third transition state in the aqueous cleavage of the Si-H bond of Si(NH2)3-H (a cluster model of hydrogen-rich nitride or polysilazane) by water, 3 further explicit waters, in pure water, associative path; at this point: Si-H breaks by ωB97M-V/SMD//B3LYP-D4 → Wiberg index of the scissile Si–H bond to the leaving group 0.20, IAO partial charge of the central Si 1.72 e, leaving H atom charge (IAO) -0.57 e
first intermediate in the aqueous cleavage of the Si-H bond of Si(GeH3)F2-H (a cluster model of SiGe) by F⁻, 3 further explicit waters, etchant at 1 mol/L, associative path; at this point: adduct by ωB97M-V/SMD//B3LYP-D4 → Wiberg index of the scissile Si–H bond to the leaving group 0.86, IAO partial charge of the central Si 1.40 e, leaving H atom charge (IAO) -0.22 e
the first transition state in the aqueous cleavage of the Si-H bond of Si(OH)2F-H by HF2⁻, 3 further explicit waters, etchant at 1 mol/L, associative path; at this point: Si-F forms by ωB97M-V/SMD//B3LYP-D4 → Wiberg index of the scissile Si–H bond to the leaving group 0.82, IAO partial charge of the central Si 1.72 e, leaving H atom charge (IAO) -0.25 e, WBI of the forming Si–F bond 0.19
intermediate in the aqueous cleavage of the Si-H bond of SiH(SiH3)2-H (a cluster model of silicon) by water (helped by HF), 3 further explicit waters, etchant at 1 mol/L, associative path; at this point: adduct by ωB97M-V/SMD//B3LYP-D4 → Wiberg index of the scissile Si–H bond to the leaving group 0.60, IAO partial charge of the central Si 0.46 e, leaving H atom charge (IAO) -0.30 e, Wiberg bond index of the newly formed Si–O bond 0.38
first transition state in the aqueous oxidation of the Si-H bond of Si(GeH3)(OH)2-H (a cluster model of SiGe) by H2O2, 3 further explicit waters, etchant at 1 mol/L, multistep oxidation; at this point: Si-O forms and H transfer by ωB97M-V/SMD//B3LYP-D4 → Wiberg index of the scissile Si–H bond to the leaving group 0.79, IAO partial charge of the central Si 1.27 e, leaving H atom charge (IAO) -0.27 e, WBI of the forming Si–O bond 0.34
the second transition state in the aqueous oxidation of the Si-H bond of Si(OH)F2-H by HO2⁻, 3 further explicit waters, etchant at 1 mol/L, multistep oxidation; at this point: H-O forms, Si-H breaks, O-O breaks and H transfer by ωB97M-V/SMD//B3LYP-D4 (remark: probably too high, as this functional overestimates saddles with a long O-O bond) → Wiberg index of the scissile Si–H bond to the leaving group 0.47, IAO partial charge of the central Si 1.83 e, leaving H atom charge (IAO) -0.16 e
intermediate in the aqueous cleavage of the Si-H bond of SiH(SiH3)2-H (a cluster model of silicon) by HF2⁻, no further explicit waters, etchant at 1 mol/L, associative path; at this point: adduct by ωB97M-V/SMD//B3LYP-D4 → Wiberg index of the scissile Si–H bond to the leaving group 0.53, IAO partial charge of the central Si 0.56 e, leaving H atom charge (IAO) -0.31 e, Wiberg bond index of the newly formed Si–F bond 0.38
first transition state in the aqueous cleavage of the Si-H bond of Si(SiH3)3-H (a cluster model of silicon) by NH2O⁻, 3 further explicit waters, etchant at 1 mol/L, associative path; at this point: Si-O forms by ωB97M-V/SMD//B3LYP-D4 → Wiberg index of the scissile Si–H bond to the leaving group 0.92, IAO partial charge of the central Si 0.15 e, leaving H atom charge (IAO) -0.12 e, WBI of the forming Si–O bond 0.15
intermediate in the aqueous cleavage of the Si-H bond of Si(OSiH3)(SiH3)2-H (a cluster model of silicon's native oxide) by OH⁻, 3 further explicit waters, etchant at 1 mol/L, associative path; at this point: adduct by ωB97M-V/SMD//B3LYP-D4 → Wiberg index of the scissile Si–H bond to the leaving group 0.90, IAO partial charge of the central Si 0.72 e, leaving H atom charge (IAO) -0.17 e
first transition state in the aqueous cleavage of the Si-H bond of Si(OSiH3)3-H (a cluster model of silicon's native oxide) by water (helped by H3PO4), 3 further explicit waters, etchant at 1 mol/L, associative path; at this point: Si-O forms by ωB97M-V/SMD//B3LYP-D4 → Wiberg index of the scissile Si–H bond to the leaving group 0.85, IAO partial charge of the central Si 1.62 e, leaving H atom charge (IAO) -0.19 e, WBI of the forming Si–O bond 0.24
first transition state in the aqueous cleavage of the Si-H bond of Si(SiH3)F2-H (a cluster model of silicon) by HF2⁻, 3 further explicit waters, etchant at 1 mol/L, associative path; at this point: Si-F forms by ωB97M-V/SMD//B3LYP-D4 → Wiberg index of the scissile Si–H bond to the leaving group 0.88, IAO partial charge of the central Si 1.32 e, leaving H atom charge (IAO) -0.19 e, WBI of the forming Si–F bond 0.17
intermediate in the aqueous cleavage of the Si-H bond of Si(GeH3)3-H (a cluster model of SiGe) by water, 3 further explicit waters, in pure water, associative path; at this point: adduct by ωB97M-V/SMD//B3LYP-D4 → Wiberg index of the scissile Si–H bond to the leaving group 0.89, IAO partial charge of the central Si 0.51 e, leaving H atom charge (IAO) -0.15 e, Wiberg bond index of the newly formed Si–O bond 0.41
first transition state in the aqueous cleavage of the Si-H bond of Si(OSiH3)3-H (a cluster model of silicon's native oxide) by NH2O⁻, 3 further explicit waters, etchant at 1 mol/L, associative path; at this point: Si-O forms by ωB97M-V/SMD//B3LYP-D4 → Wiberg index of the scissile Si–H bond to the leaving group 0.85, IAO partial charge of the central Si 1.66 e, leaving H atom charge (IAO) -0.20 e, WBI of the forming Si–O bond 0.09
first intermediate in the aqueous cleavage of the Si-H bond of Si(OSiH3)3-H (a cluster model of silicon's native oxide) by H2F3⁻, 3 further explicit waters, etchant at 1 mol/L, associative path; at this point: adduct by ωB97M-V/SMD//B3LYP-D4 → Wiberg index of the scissile Si–H bond to the leaving group 0.82, IAO partial charge of the central Si 1.64 e, leaving H atom charge (IAO) -0.22 e, Wiberg bond index of the newly formed Si–F bond 0.43
intermediate in the aqueous oxidation of the Si-H bond of Si(GeH3)2F-H (a cluster model of SiGe) by peracetic acid, 3 further explicit waters, etchant at 1 mol/L, multistep oxidation; at this point: adduct by ωB97M-V/SMD//B3LYP-D4 → Wiberg index of the scissile Si–H bond to the leaving group 0.90, IAO partial charge of the central Si 0.85 e, leaving H atom charge (IAO) -0.18 e, Wiberg bond index of the newly formed Si–O bond 0.40
transition state in the aqueous cleavage of the Si-H bond of Si(SiH3)3-H (a cluster model of silicon) by H3PO4, 3 further explicit waters, etchant at 1 mol/L, direct path with no adduct; at this point: Si-O forms, Si-H breaks and 2 H transfers by ωB97M-V/SMD//B3LYP-D4 → Wiberg index of the scissile Si–H bond to the leaving group 0.42, IAO partial charge of the central Si 0.30 e, leaving H atom charge (IAO) -0.30 e, WBI of the forming Si–O bond 0.40
first transition state in the aqueous cleavage of the Si-H bond of Si-H at a corner of a ten-atom cage cut from silicon and capped with H, as on a (111) face (a cluster model of silicon) by F⁻, 3 further explicit waters, etchant at 1 mol/L, associative path; at this point: Si-F forms by ωB97M-V/SMD//B3LYP-D4 → Wiberg index of the scissile Si–H bond to the leaving group 0.92, IAO partial charge of the central Si 0.28 e, leaving H atom charge (IAO) -0.12 e, WBI of the forming Si–F bond 0.18
intermediate in the aqueous oxidation of the Si-H bond of Si(SiH3)(CH3)(OH)-H (a cluster model of silicon with carbon) by HO2⁻, 3 further explicit waters, etchant at 1 mol/L, multistep oxidation; at this point: adduct by ωB97M-V/SMD//B3LYP-D4 → Wiberg index of the scissile Si–H bond to the leaving group 0.86, IAO partial charge of the central Si 1.08 e, leaving H atom charge (IAO) -0.20 e
first intermediate in the aqueous cleavage of the Si-H bond of Si(SiH3)(NH2)(OH)-H (a cluster model of silicon with nitrogen) by HF2⁻, 3 further explicit waters, etchant at 1 mol/L, associative path; at this point: adduct by ωB97M-V/SMD//B3LYP-D4 → Wiberg index of the scissile Si–H bond to the leaving group 0.86, IAO partial charge of the central Si 1.24 e, leaving H atom charge (IAO) -0.21 e, Wiberg bond index of the newly formed Si–F bond 0.46
the intermediate in the aqueous cleavage of the Si-H bond of Si(OSiH3)3-H (a cluster model of silicon's native oxide) by HF with H3O⁺, 3 further explicit waters, etchant at 1 mol/L, its parts already together, associative path; at this point: adduct by ωB97M-V/SMD//B3LYP-D4 → Wiberg index of the scissile Si–H bond to the leaving group 0.82, IAO partial charge of the central Si 1.66 e, leaving H atom charge (IAO) -0.23 e, Wiberg bond index of the newly formed Si–F bond 0.46
transition state in the aqueous oxidation of the Si-H bond of Si(BH3⁻)(SiH3)(OH)-H (a cluster model of silicon with boron) by peracetic acid, 3 further explicit waters, etchant at 1 mol/L, one-step oxidation; at this point: Si-O forms, H-O forms, Si-H breaks and O-O breaks by ωB97M-V/SMD//B3LYP-D4 → Wiberg index of the scissile Si–H bond to the leaving group 0.67, IAO partial charge of the central Si 0.85 e, leaving H atom charge (IAO) -0.12 e, WBI of the forming Si–O bond 0.07
first intermediate in the aqueous cleavage of the Si-H bond of Si(NH2)3-H (a cluster model of hydrogen-rich nitride or polysilazane) by OH⁻, 3 further explicit waters, etchant at 1 mol/L, associative path; at this point: adduct by ωB97M-V/SMD//B3LYP-D4 → Wiberg index of the scissile Si–H bond to the leaving group 0.73, IAO partial charge of the central Si 1.49 e, leaving H atom charge (IAO) -0.35 e, Wiberg bond index of the newly formed Si–O bond 0.47
first transition state in the aqueous cleavage of the Si-H bond of Si(GeH3)(SiH3)2-H (a cluster model of SiGe) by HF, 3 further explicit waters, etchant at 1 mol/L, associative path; at this point: Si-F forms and 2 H transfers by ωB97M-V/SMD//B3LYP-D4 → Wiberg index of the scissile Si–H bond to the leaving group 0.91, IAO partial charge of the central Si 0.38 e, leaving H atom charge (IAO) -0.14 e, WBI of the forming Si–F bond 0.27
the second transition state in the aqueous oxidation of the Si-H bond of SiHF2-H by H2O2, 3 further explicit waters, etchant at 1 mol/L, multistep oxidation; at this point: Si-O forms, H-O forms, Si-H breaks, O-O breaks and H transfer by ωB97M-V/SMD//B3LYP-D4 → Wiberg index of the scissile Si–H bond to the leaving group 0.61, IAO partial charge of the central Si 1.53 e, leaving H atom charge (IAO) -0.20 e, WBI of the forming Si–O bond 0.04